Computed values

A neutral In antisite on the Ag site (InAg) (site 3 of 10) in SnIn$_{3}$Ag$_{10}$Sb$_{2}$ (Pm, #6) (32-site supercell) was studied in vdW-DF-cx, where its DOS within ~0.4 eV of E$_{F}$ equals 0.326 states/eV per atom.

Within vdW-DF-C09, a neutral Se vacancy (site 2 of 5) in a sheet of NbMo4SSe9 (30-atom cell) is found to have a DOS within ~0.4 eV of E$_{F}$ of 0.454 states/eV per atom.

Within DFT-PBEsol, a N-for-O substitution (NO) (14-fold site) in GaBa$_{3}$O$_{5}$ (I4/mcm, #140) (1 of 20 replaced) is found to have a DOS within ~0.4 eV of E$_{F}$ of 0.896 states/eV per atom.

Within v2-sregTM, Nb$_{2}$Ta$_{2}$CN$_{3}$ (Cm, #8) is found to have a DOS within ~0.4 eV of E$_{F}$ of 0.305 states/eV per atom.

Within DFT-HSE06, a Pb-for-Sb substitution (PbSb) in CuTi$_{5}$Sb$_{3}$ (P6$_{3}$/mcm, #193) (1 of 12 replaced) is found to have a DOS within ~0.4 eV of E$_{F}$ of 0.499 states/eV per atom.

A15 Nb$_{3}$Ge was studied in HISS (remark: doubtful: the average over energy may be far from the value at the Fermi level itself, and can even change the other way), where its DOS within ~0.4 eV of E$_{F}$ equals 0.880 states/eV per atom.

Within DFT-HSE06, a S-for-P substitution (SP) (5-fold site) in ZnNi$_{4}$Ca$_{2}$P$_{3}$ (C222, #21) (1 of 9 replaced) is found to have a DOS within ~0.4 eV of E$_{F}$ of 0.333 states/eV per atom.

Within DFT-r2SCAN, perovskite-type Rh$_{3}$ScB is found to have a DOS within ~0.4 eV of E$_{F}$ of 0.507 states/eV per atom.